formula & symmetry & case & functional & remark & substitution energy E_sub [eV] \\
\hline
Ga3AlAs2Sb2 & Pm & Pb substituting for Ga (site 3 of 3), 1 in 12 & DFT-r2SCAN & doubtful & 1.63 \\
skippenite (Bi2Se2Te) & R-3m & C substituting for Se, 1 in 14 & r2SCAN+D3(BJ)-ATM & doubtful: it includes the strain energy of another functional's geometry & 5.57 \\
Ge3SiC & Cm & carbon-site boron (B_C) (next to 3 Ge and 1 Si), 1 in 6 & DFT-r2SCAN & - & -0.92 \\
Cd2Ba2As3 & C2/m & cadmium-site copper (Cu_Cd) (site 2 of 2), 1 in 12 & DFT-HSE06 & - & 0.88 \\
Al3Ga3P5Sb & P3m1 & aluminum-site zinc (Zn_Al) (site 1 of 3), 1 in 9 & DFT-HSE06 & - & 0.41 \\
CuYMg & Pbcm & magnesium-site indium (In_Mg), 1 in 8 & AM05 & doubtful: it includes the strain energy of another functional's geometry & -0.81 \\
V3Ti3C5N & P4/mmm & carbon-site phosphorus (P_C) (site 3 of 3), 1 in 20 & PET-OMat-S (machine-learned potential) & - & 1.93 \\
Ga8PdMg2 & Cmmm & gallium-site lead (Pb_Ga) (site 1 of 3), 1 in 24 & PET-OMat-S (machine-learned potential) & - & 0.32 \\
IrPTe & Pbca & phosphorus-site tin (Sn_P), 1 in 8 & DFT (LDA) & doubtful: it includes the strain energy of another functional's geometry & 1.64 \\
geikielite (TiMgO3) & - & magnesium-site yttrium (Y_Mg), 1 in 8 & r2SCAN+rVV10 & - & -0.71 \\
SiTe & R-3m & Al substituting for Si, 1 in 14 & BEEF-vdW & - & -0.71 \\
Pb5Mg3S7Se & Cm & sulfur-site chlorine (Cl_S) (site 7 of 7), 1 in 21 & PET-OMat-S (machine-learned potential) & - & -0.71 \\
MoSi2-type AlAu2 & - & aluminum-site cobalt (Co_Al), 1 in 9 & DFT-HSE06 & - & 0.62 \\
ZnPtSr & P-6m2 & zinc-site mercury (Hg_Zn), 1 in 8 & GAM & - & 0.28 \\
SnIn3Au4Sb4 & Cm & indium-site gallium (Ga_In) (next to 4 Au, 3 Sb and 3 Sn), 1 in 9 & DFT-PBEsol & - & 0.13 \\
Hf5Te4 & I4/m & Mn substituting for Hf (13-fold site), 1 in 15 & PET-OMat-S (machine-learned potential) & - & 1.39 \\
Bi3Se4 & R-3m & selenium-site bromine (Br_Se) (6-fold site), 1 in 16 & MACE-MPA-0 (machine-learned potential) & doubtful: it includes the strain energy of another functional's geometry & 0.32 \\
SnCd2Si2O8 & C2/m & oxygen-site fluorine (F_O) (site 2 of 4), 1 in 16 & SevenNet-0 (machine-learned potential) & - & 0.54 \\
AlGaO3 & Cm & oxygen-site nitrogen (N_O) (site 1 of 9), 1 in 27 & DFT-r2SCAN & - & 4.70 \\
Ga4In2As3Sb3 & P31m & arsenic-site tin (Sn_As), 1 in 9 & r2SCAN+SOC & doubtful: it includes the strain energy of another functional's geometry & 1.33 \\
Zn2Mg2S3Se & R3m & zinc-site aluminum (Al_Zn) (next to 4 S), 1 in 8 & DFT-HSE06 & doubtful: it includes the strain energy of another functional's geometry & 1.30 \\
MgAg2SnTe4 & I-4 & Cu substituting for Ag (site 2 of 2), 1 in 8 & BEEF-vdW & doubtful: it includes the strain energy of another functional's geometry & 0.19 \\
Ga3In3N5As & Cm & nitrogen-site oxygen (O_N) (site 4 of 5), 1 in 15 & r2SCAN+D4 & doubtful & -2.28 \\
CdZnGeO4 & I212121 & Si substituting for Ge, 1 in 4 & rSCAN & doubtful: it includes the strain energy of another functional's geometry & -3.53 \\
Rh3IrMg4 & R-3m & magnesium-site cadmium (Cd_Mg) (next to 3 Ir and 5 Rh), 1 in 16 & DFT (LDA) & doubtful: it includes the strain energy of another functional's geometry & 0.93 \\
InCu2 & Fd-3m & indium-site cadmium (Cd_In), 1 in 8 & vdW-DF2 & doubtful: it includes the strain energy of another functional's geometry & -0.03 \\
C40 CrSi2 & - & silicon-site gold (Au_Si), 1 in 18 & OFR2 & doubtful: it includes the strain energy of another functional's geometry & 2.40 \\
hexagonal NbB2 & - & niobium-site lanthanum (La_Nb), 1 in 8 & PET-OMAD-S (machine-learned potential) & - & 3.56 \\
ZnCd2MgO4 & C2/m & cadmium-site copper (Cu_Cd), 1 in 8 & DFT-r2SCAN & - & 1.54 \\
ZnCu6O8 & Fm-3m & zinc-site manganese (Mn_Zn), 1 in 4 & r2SCAN+rVV10 & doubtful: it includes the strain energy of another functional's geometry & -1.95 \\
YSi2 & P6/mmm & yttrium-site scandium (Sc_Y), 1 in 8 & SevenNet-0 (machine-learned potential) & - & 0.43 \\
Hg3Cd4SeTe6 & P1 & tellurium-site arsenic (As_Te) (site 3 of 6), 1 in 12 & DFT-r2SCAN & - & 1.34 \\